First-principles data

## KAgF2 (space group P6_3/mmc, hexagonal)
DFT (r2SCAN) results
mass density: 4.69 g/cm^3
E_hull (compound itself excluded from the hull): 51 meV atom⁻¹
atomisation energy per atom: 3.37 eV/atom

## Zr3Tl2N2 (space group P-3m1, trigonal)
DFT (r2SCAN) results
mass density: 9.67 g/cm^3
atomisation energy per atom: 5.52 eV/atom
DOS at E_F: 0.516 per eV per atom

## Ba5LaAu2Sc3O10 (space group Cmcm, orthorhombic)
DFT (r2SCAN) results
mass density: 6.23 g/cm^3
atomisation energy per atom: 5.93 eV/atom

## alpha-V2O5
r²SCAN+U results
mass density: 3.38 g/cm^3
expt.: density 3.4 g/cm³ (given as relative density)

## LiTl11Pa4F32 (space group Cm, monoclinic)
PBE0 results
mass density: 6.68 g/cm^3
E_hull (compound itself excluded from the hull): 12 meV atom⁻¹

## Mg2CoGa2 (space group I4/mmm, tetragonal)
DFT (r2SCAN) results
mass density: 5.02 g/cm^3
E_hull (compound itself excluded from the hull): 130 meV atom⁻¹
atomisation energy per atom: 2.83 eV/atom
DOS at E_F: 0.38 per eV per atom

## Cr16SiB15 (space group Amm2)
DFT (PBEsol) results
mass density: 6.33 g/cm^3
DOS at E_F: 0.67 per eV per atom

## In2Ge2O7 (space group C2/m, monoclinic), NM calculation
DFT (r2SCAN) results
mass density: 5.66 g/cm^3
atomisation energy per atom: 4.75 eV/atom